| Formula | Space group | Case | Method | Remark | Result |
|---|---|---|---|---|---|
| TaN | P-6m2 | Ru migration by the vacancy mechanism, on N's site, paired with a vacancy of N | optB86b-vdW on r2SCAN geometries | the same calculation in r2SCAN missed its lab check; may not be converged with the cell's size | activation energy of diffusion at a fixed vacancy concentration 1.56 eV |
| amorphous In-Ga-Zn oxide (In:Ga:Zn = 2:1:1) | - | In atom (bonded to 6 O; 2.69 Å from the defect) at interstitial H (charge -1; as a hydroxyl; nearest metals Zn at 2.3 Å, In at 2.6 Å, In at 2.7 Å, In at 3.0 Å and In at 3.0 Å) | r2SCAN | not checked against measurements; a learned potential made the glass; it may ionize in a larger cell; metals trap two of the electrons, and in HSE06 such forms are almost never as stable as charge +1; without the cell's charged background, about 0.2 eV higher per unit of positive charge; with the core hole its sign may differ | initial-state In 1s binding-energy shift (relative to its element's mean in the defect-free film) 0.09 eV; initial-state In 1s binding-energy shift (relative to the same atom without the defect) -0.05 eV |
| aqueous-phase ligand exchange between [ReO₂F₂(OH)(H₂O)] and HF yielding [ReO₂F₃(H₂O)] + H₂O | - | - | ωB97M-V/SMD//B3LYP-D4 with no outer waters | not checked against measurements, and ωB97M-V/SMD's mean absolute error on binding constants is 8.1 log units | log10 of the equilibrium constant at 25 °C 0.6; standard Gibbs energy of reaction at 25 °C -3.4 kJ/mol |
| bulk GaAs (F-43m) in which Al substitutes for 6.25% of the Ga (N_Al = 1.4×10²¹ cm⁻³) | - | neutral dopants arranged periodically, fixed undoped r2SCAN cell, without spin-orbit interaction | LAK on r2SCAN geometries | not checked against measurements | energy of the conduction valley at L relative to the band edge (undoped host) 0.276 eV; change on doping in the energy of the conduction valley at L relative to the band edge -0.032 eV |
| A-lanthana | - | B in an interstitial position | r2SCAN | - | distance from the B atom to its nearest neighbour, O (charge +3) 1.38 Å; distance from the B atom to its nearest neighbour, O (charge -1) 1.36 Å; distance from the B atom to its nearest neighbour, O (charge -3) 1.42 Å |
| w-Al₀.₇₅Sc₀.₂₅N:(Zn,O) with Zn substituting 4.17% of cations and O substituting 4.17% of anions | - | fully relaxed Al₃₄Sc₁₂Zn₂N₄₆O₂ supercell, one special quasi-random structure | HSE06 | the same calculation in r2SCAN+rVV10 missed its lab check | optical permittivity perpendicular to c 4.59; optical permittivity along c 4.77 |
| ZrCp(NMe2)3 adsorbed on amorphous SiO2 with 4.1 OH per nm² | - | coverage 0.69 per nm², reacted: ZrC11H24N3 (with H from the surface, on O) | HSE06-D3//r2SCAN+rVV10 | the same calculation in r2SCAN+rVV10 missed its lab check; one small patch, and a learned potential made the glass; the surface is metastable, as it has a lower form; other products may be lower | reactive adsorption energy from the gas (negative if exothermic) -2.23 eV |
| borophosphosilicate glass with a 3:2:14 molar ratio of boron to phosphorus to silicon (model composition Si₂₈B₆P₄O₇₅) | - | one CH4 molecule, TS geometry at one supercell's bottleneck, centred 2.88 Å from the nearest atom of the empty host, with a closest H–O contact of 2.45 Å | r2SCAN+rVV10 | the glass is a bond-switching model; bonds of the glass change; the gas only turns or shifts at the saddle; counted from a lower form of the glass | harmonic wavenumber of the guest with the glass held still (7th highest mode) 1320 cm-1; harmonic wavenumber of the guest with the glass held still (8th highest mode) 1310 cm-1; harmonic wavenumber of the guest with the glass held still (9th highest mode) 1290 cm-1; harmonic wavenumber of the guest with the glass held still (10th highest mode) 300 cm-1; harmonic wavenumber of the guest with the glass held still (11th highest mode) 240 cm-1; harmonic wavenumber of the guest with the glass held still (12th highest mode) 220 cm-1 |